Calculated properties

DFT-LDA predicts that BeZn2S3 (P3m1) has a CBM effective mass of 0.21 m0.
r²SCAN+D3(BJ) predicts that a sheet of SnSSe (C2/m) (1 layer) (remark: doubtful) has a CBM effective mass of 0.34 m0.
r²SCAN+D3(BJ)-ATM predicts that MgZnAl4O8 (F-43m) has a CBM effective mass of 0.38 m0.
DFT-LDA predicts that an isolated sheet of ZnSn3O4 (I4mm) (2-layer stack) has a CBM effective mass of 0.83 m0.
In experiments on MoSe2 (P63/mmc), the electron mass is 0.8 m_e (monolayer). r²SCAN+D3(BJ) predicts that 3R-molybdenum diselenide has a CBM effective mass of 0.61 m0.
revPBE+D3 gives Mg2CdHgI8 (Pm) a CBM effective mass of 0.41 m0.
r2SCAN meta-GGA predicts that a sheet of CdGeBrCl5 has a CBM effective mass of 4.16 m0.
optB88-vdW predicts that an isolated sheet of lead sulfide has a CBM effective mass of 0.17 m0.
DFT (PBE) predicts that HfSn3C4 (P-43m) has a CBM effective mass of 0.62 m0.
DFT (PBEsol) gives ScAl2In3N6 (P2/m) a CBM effective mass of 0.18 m0.
DFT (PBEsol) gives Al6AsP2Sb3 (P31m) (remark: doubtful: the gap is so narrow that the bands may be inverted) a CBM effective mass of 0.14 m0.
vdW-DF predicts that HfSn2SiO8 (C2) has a CBM effective mass of 0.81 m0.
PBE+D3(BJ) predicts that an isolated sheet of CuTe2Cl (P21/c) (1L) has a CBM effective mass of 1.57 m0.
r2SCAN meta-GGA gives cubic strontium fluoride (Fm-3m) a CBM effective mass of 0.53 m0.
r2SCAN meta-GGA gives CaMg5W2O12 (P-1) (remark: doubtful) a CBM effective mass of 1.92 m0.
PBEsol+D3(BJ) predicts that a sheet of Sn3S5Se (Cm) (2 layers) (remark: doubtful) has a CBM effective mass of 0.36 m0.
r2SCAN meta-GGA predicts that NaAgCo2O4 (P-1) (remark: doubtful) has a CBM effective mass of 0.79 m0.
DFT-LDA gives an isolated sheet of ordered In0.5Ga0.5S (R3m) (2-layer stack) a CBM effective mass of 0.20 m0.
DFT (PBE) gives an isolated sheet of HfSSe (P3m1) (2-layer stack) a CBM effective mass of 0.39 m0.
DFT (PBE) predicts that ordered AlP0.8As0.2 (R3m) has a CBM effective mass of 0.33 m0.
rev-vdW-DF2 gives Ba4HfZr3S12 (P-1) a CBM effective mass of 0.28 m0.
DFT-LDA gives Ag2AlGaTe4 (I-4) a CBM effective mass of 0.06 m0.
DFT (PBEsol) predicts that AlScO3 (C2/m) has a CBM effective mass of 1.31 m0.
GLLB-SC predicts that LiAgNb2O6 (R3) has a CBM effective mass of 2.04 m0.